{"formula": "trigonal GaNH2", "sg": "No. 156", "xc": "HSE06", "theoretical band gap [eV]": 4.90}
{"formula": "triclinic Fe2MgBa2B2P4O18", "sg": "No. 1", "xc": "HSE06", "theoretical band gap [eV]": 3.96}
{"formula": "Sr9Cu2Zn4O14", "sg": "C2/m", "xc": "HSE06", "theoretical band gap [eV]": 3.63}
{"formula": "hexagonal W2Cs3Cl9", "sg": "No. 194", "xc": "HSE06", "theoretical band gap [eV]": 3.18}
{"formula": "trigonal Zn3CuPd2", "sg": "No. 164", "xc": "r2SCAN", "theoretical band gap [eV]": 0.00}
{"formula": "monoclinic AgAsSeS", "sg": "No. 6", "xc": "r2SCAN", "theoretical band gap [eV]": 0.00}
{"formula": "Na3Li3ZnF8", "sg": "R-3m", "xc": "HSE06", "theoretical band gap [eV]": 7.91}
{"formula": "Hf5In2C3", "sg": "R-3m", "xc": "r2SCAN", "theoretical band gap [eV]": 0.00}
{"formula": "C2H2BrN3", "sg": "Pbca", "xc": "HSE06", "theoretical band gap [eV]": 5.90}
{"formula": "triclinic SiH3Te", "sg": "No. 2", "xc": "HSE06", "theoretical band gap [eV]": 0.53}
{"formula": "monoclinic C12H16Br2", "sg": "No. 14", "xc": "HSE06", "theoretical band gap [eV]": 3.60}
{"formula": "monoclinic Al3LaCaO7", "sg": "No. 4", "xc": "HSE06", "theoretical band gap [eV]": 6.00}